Computed values

Q: What does DFT (r2SCAN) give for the Mo-H pair (Mo on Ru's site and interstitial H) in Ru (P63/mmc) (96-site supercell, 3.57 Å apart, sharing 2 host neighbours, H beside 6 Ru)?
A: The closest H-Ru contact is 1.93 Å.